Computed values

crystal, space group, case, method, remark, result
bond scission in CH2CH* giving CH2* and CH* on C49-TiSi2(021) terminated by Si atoms (lattice constants a < c < b), -, -, rev-vdW-DF2, "the barrier may be too low, as DFT didn't follow the whole path", "stretched C–C distance of the dissociating bond in the transition state 2.25 Å; imaginary frequency of the transition state (magnitude, rigid slab) 185 cm^-1; transition-state net Bader charge of the adsorbate -2.07 e; zero-point energy contribution to the forward activation barrier -0.12 eV"
"Ce-substituted β-Ga2O3 (C2/m, Ce on Ga sites, Ce/(Ce+Ga) = 4.17 at.%, 1.6×10²¹ cm⁻³)", -, "periodically repeated neutral dopants, site with 6 O neighbors and point symmetry m, r2SCAN lattice constants of the pristine host, no SOC", TASK on r2SCAN geometries, "not checked against measurements; dopant states pin the Fermi level, so the carrier count is an estimate", mean energy of the third-lowest majority-spin Ce f level in the conduction band (above the valence band edge) 5.69 eV; bottom of the third-lowest majority-spin Ce f level in the conduction band (above the valence band edge) 5.50 eV; top of the third-lowest majority-spin Ce f level in the conduction band (above the valence band edge) 5.90 eV; filling of the third-lowest majority-spin Ce f level in the conduction band 0.0 %; share on Ce of the third-lowest majority-spin Ce f level in the conduction band 94 %
reaction ZrI4* + SiCl3* → ZrI3* + SiCl3I* on Si-terminated ZrSi2(021) (axes c < a < b), -, -, r2SCAN+rVV10//rev-vdW-DF2, this method puts whole depositions too far uphill, "reaction energy relative to isolated adsorbed species, without coadsorbate interactions 1.08 eV"
gaseous GaMe2(NH2), -, name: amidodimethylgallium, CCSD(T)//ωB97X-D3(BJ), -, ionization energy without geometry relaxation 9.36 eV
Si2N2O/Si(001) interface, -, "Si dangling bond (backed by three Si, a centre of the Pb family) with added H near the interface, depth in Si = 0.9 Å, relative to interface 1", r2SCAN meta-GGA, one site in one model; a lower structure may be missing; the same calculation in HSE06 missed its lab check, "binding energy referenced to interstitial hydrogen 8.4 Å inside the silicon (positive when bound, Fermi level at the silicon valence band edge) 1.93 eV; binding energy with respect to the hydrogen interstitial 8.4 Å deep in the silicon (positive when bound) for a Fermi level in the middle of the silicon band gap 2.31 eV; Eb (relative to H_i at 8.4 Å depth in Si, EF = EC of Si, positive if bound) 2.37 eV"
gaseous Mo(OMe)3, -, name: trimethoxomolybdenum, B2GP-PLYP-D3(BJ)//ωB97X-D3(BJ), not checked against measurements; a ground state's spin is unsure, adiabatic ionization energy (AIE) 6.19 eV
3C-SiC, F-43m, "Ba on Si's site, charge +2, 4 unpaired electrons, no free-carrier scattering", HSE06 (partly with r2SCAN force constants) + T-matrix and Boltzmann transport, the same calculation in r2SCAN missed its lab check on dopants that give free carriers; the defect's scattering is probably a little low; leaves out scattering by the defect's spin or reorientation; may not be converged in the phonon mesh, defect density required to reduce the lattice thermal conductivity by 10% at room temperature 2.4e+18 per cm³; defect density required to reduce the lattice thermal conductivity by 50% at room temperature 3.8e+19 per cm³
clean (110)-oriented NiAl surface, -, "Cl atom (in CH3Cl2Si; bonded to Si; one of 2 alike) of reacted SiMeCl3 (split into CH3Cl2Si (on Ni) and Cl (on Al and Ni)), surface coverage 1.08 nm⁻²", r2SCAN on r2SCAN+rVV10 geometries, other products may be lower, "Bader charge on Cl in the ground state -0.79 e; QTAIM charge of Cl in the presence of the core hole, including the hole's charge -0.09 e; increase in the adsorbate's Bader electron population with the core hole (an overestimate of the charge transfer) 0.61; range of initial-state Cl 2p3/2 core-level shifts among like atoms (max − min) 0.14 eV"
"amorphous Al2O3 with 7.2 OH per nm², carrying the product of Mo(C6H6)2 → Mo(C6H6)* + C6H6", -, "reaction Mo(C6H6)* + H2 → MoH(C6H6·H)*, 1.11 nm² cell", optB88-vdW//r2SCAN+rVV10, not checked against measurements; a lower path may exist; one patch of a glass that a learned potential made; the precursor's own reaction is doubtful; the slab has a lower form, surface reaction barrier starting from the adsorbed state 1.05 eV; transition-state energy relative to the separated reactants 0.75 eV
cyclo-C(CHCH)CCHCHCHCH_ads at the Ru(10-15) surface, -, -, r2SCAN+rVV10//rev-vdW-DF2, the same calculation in rev-vdW-DF2 missed its lab check, E_form using CH4 gas and H2 gas as references 6.79 eV
beta-silicon nitride, -, "P_{Si}–O_{N} center, charge -2, C1 symmetry, atom: the defect's O, with 2 Si as neighbours", PBEsol at r2SCAN's lattice, -, highest single-atom vibrational wavenumber with all other atoms frozen 882 cm^-1
low-density a-InGaZnO4 model with ρ = 4.75 g·cm⁻³, -, "Ga atom (bonded to 4 O at 1.80 to 1.95 Å), pristine, quenched model 4", r2SCAN meta-GGA, such values missed their lab check; a learned potential made the glass, nuclear quadrupole coupling constant C_Q of ⁷¹Ga -23.2 MHz; electric field gradient asymmetry parameter 0.85
SiIN(C(CH3)(NCH(CH3)2))(CH(CH3)2) adsorbed on Ni-terminated δ-Ni2Si(100) (axes b < a < c), -, -, rev-vdW-DF2, this method missed its lab check, "ΔE_form against gas-phase CH4, NH3, SiH4, HI and H2 2.83 eV"
gas-phase ligand exchange between SiBr4 and BH3 to form SiHBr3 and BH2Br, -, -, PW6B95-D3(BJ)//ωB97X-D3(BJ), not checked against measurements, H(TS) − H(separated reactants) at 298 K on the singlet (S = 0) surface 40.4 kJ/mol
tungsten, Pm-3n, "H_{i} center, alternative low-energy site, H coordinated by 4 W, 1.79 Å from the nearest ideal W position", r2SCAN meta-GGA, not checked against measurements, energy relative to the most stable r2SCAN site (H with 4 W neighbors) excluding zero-point energy 0.23 eV
OH⁻-mediated Si–Ge bond scission in the SiGe model cluster Si(GeH3)2F-GeH3 in water, -, "explicit solvation by 3 further H2O, 1 mol dm⁻³ etchant, by an associative mechanism", LC-ωPBE-D3(BJ)/SMD//B3LYP-D4, this method missed its lab check, "reactant-complex free energy at 25 °C, referenced to the free reactants 31.7 kJ/mol; G(TS1) − ΣG(isolated reactants) at 25 °C (Si–O bond formation and 2 H transfers) 37.3 kJ/mol; relative free energy ΔG of the adduct IM1 at 25 °C (separated reactants taken as zero) -11.2 kJ/mol; ΔG(IM2) relative to isolated reactants (bond cleaved, new group on central atom, T = 25 °C) 2.4 kJ/mol; TS3 free energy referenced to the free reactants (H transfer, 25 °C) 5.8 kJ/mol; Gibbs free energy of the product complex relative to the separated reactants at 25 °C -84.6 kJ/mol"
amorphous 2:1:1 indium-gallium-zinc oxide, -, "O atom (bonded to 2 In, 1 Ga and 1 Zn; to 1 In, 1 Ga and 1 Zn without the defect; 3.88 Å from the defect) at interstitial H (charge -1; as H on metal; nearest metals In at 1.8 Å, Ga at 2.4 Å, In at 2.6 Å, In at 3.2 Å and Zn at 3.4 Å)", r2SCAN meta-GGA, such values missed their lab check; a learned potential made the glass; usually not the lowest form at this charge; includes a lasting rearrangement of the glass, NQCC C_Q for ¹⁷O 1.75 MHz; electric field gradient asymmetry parameter 0.71
gaseous InH3(CO), -, name: carbonyltrihydridoindium, CCSD(T)//ωB97X-D3(BJ), not checked against measurements, ionization energy without geometry relaxation 10.27 eV; adiabatic ionisation potential (AIP) for forming the cation as weakly bound fragments 9.31 eV; EA (adiabatic) 0.50 eV; vertical detachment energy of the anion 1.32 eV
cobalt, P63/mmc, "decohesion at a (0001) layer of beryllium atoms substituting for cobalt, 4.78 Be atoms/nm² (1 per 4 primitive surface cells), charge-neutral supercell, cleaved between atomic layers 1.98 Å apart", DFT (PBEsol), -, unrelaxed E_sep (opening δ = 0.25 Å) 0.412 J/m^2; unrelaxed E_sep (opening δ = 0.45 Å) 1.049 J/m^2; unrelaxed E_sep (opening δ = 0.55 Å) 1.403 J/m^2; unrelaxed E_sep (opening δ = 0.65 Å) 1.754 J/m^2; unrelaxed E_sep (opening δ = 0.9 Å) 2.571 J/m^2; unrelaxed E_sep (opening δ = 1.4 Å) 3.762 J/m^2
"aqueous cleavage of the Si-H bond of SiH-H on an edge of a ten-atom cage cut from silicon and capped with H, as on a (100) face (a cluster model of silicon) by HF", -, "explicit solvation by 3 further H2O, 1 mol dm⁻³ etchant, by an associative mechanism", ωB97M-V/SMD//B3LYP-D4, "this method missed its lab check; in ωB97M-V/SMD it lies below a neighboring minimum, so is no barrier from that side", G(TS1) − ΣG(isolated reactants) at 25 °C (Si–F bond formation and 2 H transfers) 74.8 kJ/mol
polar Pca2₁ phase of HfO2 with 12.5 cat.% Al and 12.5 cat.% Nb, -, "σ = 0, single SQS configuration, Hf24Al4Nb4O64", r2SCAN+rVV10, -, effective coordination of Al atoms 5.4; average bond length of Al 1.929 Å; effective coordination of Hf atoms 6.4; average bond length of Hf 2.110 Å; effective coordination of Nb atoms 5.9; average bond length of Nb 2.011 Å
gaseous GeCl2(SMe2), -, name: dichloro(dimethyl sulfide)germanium, B2GP-PLYP-D3(BJ)//ωB97X-D3(BJ), not checked against measurements, ionization energy without geometry relaxation 8.89 eV; adiabatic ionization energy (AIE) 8.32 eV; EA_ad (anion is a loosely bound fragment complex) 0.90 eV; negative-ion vertical detachment energy (ion made up of loosely held fragments) 1.91 eV
gas-phase formation of the bare Rh⁺ ion via e⁻ + Rh(NH3) → Rh⁺ + NH3 + 2e⁻, -, -, B2GP-PLYP-D3(BJ)//ωB97X-D3(BJ), not checked against measurements; an atom's spin-orbit lowering may be too small, minimum energy thermochemically required for the reaction at 0 K 8.28 eV
"silicon (100) surface, 2×1 dimer reconstruction, with one hydrogen atom on each dimer atom", -, "reaction Si-H* + HfCp2Me2 → Si-Hf(C5H5)2Me* + CH4 (HfCp2Me2 = bis(cyclopentadienyl)dimethylhafnium), 10 Pa gas pressure, 1.18 nm² cell", transition-state theory on r2SCAN+rVV10, this method missed its lab check on sticking probabilities, Arrhenius Ea of the reaction from the adsorbed state at 250 °C 0.96 eV; log10 of the pre-exponential factor for the reaction from the adsorbed state in s⁻¹ at 250 °C 11.3; base-10 logarithm of the unimolecular rate constant from the adsorbed state in s⁻¹ at 250 °C 2.0; log10 of the backward rate constant (s⁻¹) at 250 °C -5.6; log10 of the reactive uptake coefficient at 250 °C -11.4